Computed values

- Ba$_2$SnTe$_3$ (C2/c): HSE06 calculated VBM–CBM gap 2.26 eV
- TaAu$_3$ (I4/mmm): HSE06 incompressibility 199 GPa
- HfMnIrGe (F-43m): vdW-DF3-opt1 polycrystalline shear modulus in the Voigt-Reuss-Hill approximation 71.73 GPa, Young's modulus E in the Hill approximation 193.8 GPa, stiffness matrix element C11 340.2 GPa, stiffness matrix element C12 155.7 GPa, stiffness matrix element C44 60.56 GPa, Hill-averaged Poisson ratio 0.351
- C$_2$H$_6$N$_{10}$O$_2$ (P-1), (001) in-plane biaxial strain of +2%, no out-of-plane cell relaxation: r²SCAN+D4 (remark: doubtful) directional harmonic mean hole mass ⟨1/m$_h$*⟩⁻¹ 6.759 m_e
- FeInSi$_2$ (Cmcm): PBEsol cell volume per atom 14.6 Å^3/atom
- BaMoWO6 (P-31m): HSE06 (remark: doubtful: a missing or small moment may come from starting with too little spin, or none) total magnetic moment per atom 0.14 μB per atom
- Mg$_2$LaTaO$_6$ (R-3), at p = 10 GPa: r²SCAN volumetric strain -5.359 %
- Ni$_2$PdCuSn$_4$ (P-3m1): LDA cell volume per atom 17.5 Å^3/atom
- YNiAl$_3$ (Pnma), uniaxial strain ε = +0.75% along [010]: PBEsol cell volume per atom 17.2 Å^3/atom
- Sn$_2$Te$_2$Se (Cmc2$_1$), uniaxial strain ε = -2.25% along [100]: PBEsol cell volume per atom 28.9 Å^3/atom
- LaAl2Si2 (P-3m1): WC cell volume per atom 21.4 Å^3/atom
- In2Ge2O5 (P-3m1): r²SCAN+rVV10 electron effective mass m* 0.20 m_e
- ScPb2TaO6 (P4/mmm): r²SCAN E$_f$ -2.58 eV per atom
- ytterbium(II) chloride (YbCl$_2$) (Pnnm): HSE06 θ$_D$ from the mean sound velocity 183.8 K
- AlCo3 (Pm-3m): EAM (force field) cell volume per atom 9.8 Å^3/atom
- TaNb$_2$MoS$_8$ (P-6m2), uniaxial strain ε = +1.5% along [1-100]: rev-vdW-DF2 N(E) within ~0.4 eV of E$_F$ 0.537 states/eV per atom, energy relative to the unstrained structure 2.154 meV per atom, σ$_{uniaxial}$ (tensile > 0) 2.448 GPa